Simulation summary

wurtzite Al0.67Sc0.33N(0001) film sandwiched between V-terminated VN(111) electrodes under short-circuit conditions, 8 cation layers thick, ordered alloy with minority cations in zigzag chains, rock-salt VN strained to match the film, abrupt interfaces, single domain
functional: PBEsol in Quantum ESPRESSO on r²SCAN+rVV10 geometries
remark: not checked against measurements; an electrode reconstructed
Ez in the film (+z along the out-of-plane polarization): 4.0 MV/cm

T-phase (P4mm) PbTiO3 (001) layer between two grounded Cr (001) contacts, 16 cation planes thick, ending in TiO2 below and PbO above, bcc Cr strained to fit the film, abrupt single-domain model, polarized toward the top interface
functional: r²SCAN+rVV10
remark: not checked against measurements; carriers spilled into the film in r2SCAN+rVV10, so barriers and fields reflect a pinned band edge, not the interface
Ez in the film (+z along the out-of-plane polarization): -1.7 MV/cm